Simulation summary

Task: estimate the PBE result for 2H-ZnS (+0.5% uniaxial strain along [0001]).
Answer: strain-induced change in total energy 0.147 meV atom⁻¹ and applied uniaxial stress (σ > 0 for tension) 0.576 GPa